DFT results

Q: What does r2SCAN give for an O atom (bonded to 2 In and 1 Ga; 3.77 Å from the defect) at interstitial H (charge +1; as a hydroxyl; nearest metals Ga at 2.4 Å, Zn at 2.5 Å, In at 2.7 Å, Ga at 2.8 Å and In at 3.1 Å) in amorphous InGaZnO₄ (remark: such values missed their lab check; a learned potential made the glass; the sign means little, as η is near 1)?
A: The C_Q (e²qQ/h) of ¹⁷O is 3.96 MHz and the EFG asymmetry parameter η is 0.96.